* Na7YSeS in P3m1: r2SCAN shear modulus 7 GPa, Young's modulus 18 GPa
* ScZrTe3 in Imm2: r2SCAN volume 29 Å³/atom
* Na8Li(CN2)3(N3)3 in Pm-3m: HSE06 theoretical least direct gap 4.17 eV
* rhombohedral Bi2CdMnO6 in No. 146: r²SCAN+U, an upper bound depth of the polar well -24.5 meV per atom, barrier to reversing the polarisation 90.3 meV per atom